compound, space group, functional, result
V5MoAl2, P-4m2, r2SCAN meta-GGA, shortest V–V bond length 2.37 Å; shortest V–Mo bond length 2.40 Å; shortest V–Al bond length 2.68 Å
Ag₂Pd, "C2/m, No. 12", r2SCAN meta-GGA, shortest Ag–Ag bond length 2.80 Å; shortest Pd–Pd bond length 2.81 Å; shortest Pd–Ag bond length 2.82 Å
BiPtMg₄, "C2/c, No. 15", r2SCAN meta-GGA, shortest Mg–Pt bond length 2.64 Å; shortest Mg–Bi bond length 3.01 Å
Ni₂MnV, "P4/mmm, No. 123", r2SCAN meta-GGA, shortest Ni–Ni bond length 2.53 Å; shortest V–Mn bond length 2.53 Å
Cu₂C₄N₂H₄SI₂, "P1̄, No. 2", r2SCAN+rVV10, shortest Cu–I bond length 2.56 Å
GaBa₃Sb₃, "Pnma, No. 62", r2SCAN+rVV10, shortest Ga–Sb bond length 2.72 Å; shortest Ba–Ga bond length 3.35 Å; shortest Ba–Sb bond length 3.48 Å
MoLiKO₄, "Cc, No. 9", r2SCAN meta-GGA, shortest Mo–O bond length 1.77 Å; shortest Li–O bond length 1.90 Å; shortest K–O bond length 2.75 Å
Fe₃Sb₂O₄Br₄, "Cmce, No. 64", r2SCAN+U+rVV10, shortest Fe–O bond length 1.92 Å; shortest Sb–O bond length 1.95 Å; shortest Fe–Br bond length 2.65 Å